Calculated properties

amorphous In-Ga-Zn oxide (In:Ga:Zn = 5:1:3), O atom (neighbours Zn at 1.92 Å (which has 4 O), In at 2.12 Å (6 O), In at 2.17 Å (6 O); 2.61 Å from the defect) at interstitial H (charge -1; as H on metal; nearest metals Zn at 1.7 Å, In at 1.7 Å, Zn at 2.5 Å, In at 3.1 Å and In at 3.3 Å); LAK on r2SCAN geometries (remark: such values missed their lab check; a learned potential made the glass; usually not the lowest form at this charge); ¹⁷O C_Q 4.33 MHz; electric-field-gradient (EFG) asymmetry η 0.17
amorphous oxide with a metal composition of In:Ga:Zn = 3:1:1, O atom (bonded to 2 In and 2 Ga at 1.84 to 2.51 Å), undefected host, quenched structure no. 4; HSE06 on r2SCAN geometries (remark: such values missed their lab check; a learned potential made the glass); ¹⁷O C_Q 3.21 MHz
InGaZnO4 quenched into the amorphous state at 270 K ps⁻¹, O atom (bonded to 1 In and 2 Zn; 2.59 Å from the defect) at interstitial H (charge -1; as H on metal; nearest metals In at 1.8 Å, Zn at 2.1 Å, In at 2.8 Å, Ga at 3.1 Å and Zn at 3.3 Å); LAK on r2SCAN geometries (remark: such values missed their lab check; a learned potential made the glass; usually not the lowest form at this charge; includes a lasting rearrangement of the glass); ¹⁷O C_Q 4.59 MHz
amorphous oxide with a metal composition of In:Ga:Zn = 1:1:2, O atom (bonded to 3 In and 1 Zn; 2.49 Å from the defect) at an O vacancy holding one H (charge -1; as H on metal; the missing O was bonded to 1 Ga and 2 Zn; nearest metals Zn at 1.6 Å, Zn at 1.9 Å, Ga at 2.0 Å, Zn at 2.9 Å and Ga at 3.3 Å); LAK on r2SCAN geometries (remark: such values missed their lab check; a learned potential made the glass; it may ionize in a larger cell; metals trap two of the electrons, and in HSE06 such forms are almost never as stable as charge +1); ¹⁷O C_Q 3.98 MHz